fluorine incorporated in place of oxygen in an amorphous Ga-Zn-O network (Ga-to-Zn ratio of 5 to 1) (in place of an O atom that had three Ga neighbors at 1.85, 1.85 and 1.89 Å, Fermi level at the bottom of the conduction band, with 1/2 F2 and 1/2 O2 as references) was studied in HISS (remark: a learned potential made the glass; not checked against measurements; one site in one model; it settled at another place or with other bonds), where its energy required to form the defect in charge state +1 equals 0.91 eV. the aqueous conversion of [Cu(C3H4N2)2(OH)(H2O)2]⁺ (square pyramidal, doublet, ligand bound by 2 ring N, protonated at ring N ×2) to [Cu(C3H4N2)2(OH)(H2O)]⁺ (square planar, doublet, ligand bound by 2 ring N, protonated at ring N ×2) (balanced by liquid water; ligand, in any protonation state: imidazole) was studied in ωB97M-V/SMD//B3LYP-D4 with no outer waters (remark: not checked against measurements), where its standard Gibbs free energy change at 25 °C equals 2.2 kJ mol⁻¹. Within r²SCAN+rVV10, a 5-atom Fe cluster on TiN(111) terminated by a complete F layer at the positions of the next N layer (lowest-energy structure found, unreacted with the surface) (remark: this method missed its lab check; a larger cell may hold a lower, longer shape; rests on an intact structure that is metastable against reacting with the surface; an idealized termination) is found to have an energy gain per atom on clustering of isolated adatoms (positive if clustering is favorable) of 1.74 eV, a detachment energy of one atom to an isolated adatom of 2.82 eV, an energy per metal atom referenced to the bulk phase of the metal of 2.56 eV, an E_b = (E_slab + n E_atom − E_cluster/slab)/n of 2.32 eV and a dissociation energy into adsorbed 3-atom and 2-atom clusters of 4.16 eV. The reaction OH(surface) + HCl(g) → Cl(surface) + H2O(g) on rearranged OH-terminated amorphous Al2O3 with 5.4 OH/nm² replaced by Cl (simulation cell with a 1.11 nm² cross-section parallel to the surface) was studied in r²SCAN+rVV10 (remark: not checked against measurements; a rebuilt layer, which a real surface needn't reach; one patch of a glass that a learned potential made), where its interval-averaged reaction energy (coverage from 3.6/nm² to the current coverage) equals 0.43 eV. The reaction Ni* + Htfac(g) → Ni(tfac)* + H* (on O) (tfac = trifluoroacetylacetonate) at a top Ni atom (originally bonded to 5 O) on clean (100) surface of NiO (simulation cell with a 1.38 nm² cross-section parallel to the surface) was studied in ωB97M-V//r²SCAN+rVV10 (remark: not checked against measurements), where its ΔE_uptake of the ligand equals -1.70 eV. Within LAK on r²SCAN geometries, an O atom (bonded to 4 Zn at 1.94 to 1.97 Å) in amorphous Ga-Zn mixed oxide with a molar Ga-to-Zn ratio of 1:5 (pristine structure from quench run 3) (remark: such values missed their lab check; a learned potential made the glass) is found to have an electric quadrupole coupling constant C_Q of the O-17 nucleus of 1.67 MHz. Within RPBE//rev-vdW-DF2, the reaction Cu(P(CH3)3)(Cp)* → Cu(P(CH3)3)* + (Cp)* on Al-terminated θ-CuAl2(001) precovered with 21.9 Cu per nm² (1.83 nm² of surface per periodic cell) (remark: an adsorbate's ring lies on the surface, and has nearly left its metal; it may split as it lands; the layer has a lower arrangement that the search missed; the saddle has no imaginary mode on a rigid slab; the layer is metastable) is found to have an E_a from the adsorbed reactant of 0.04 eV. The In_{Ga}–Be_{i} complex in wurtzite GaN (charge +2, Cs symmetry, atom: the defect's Be, with 3 N and 5 Ga as neighbours) was studied in r2SCAN meta-GGA, where its ω_E (stiffest axis, all other atoms clamped) equals 787 cm-1, its middle principal Einstein frequency of the atom with the rest of the lattice held fixed equals 722 cm-1 and its Einstein wavenumber along the softest principal axis (all other atoms fixed) equals 499 cm-1.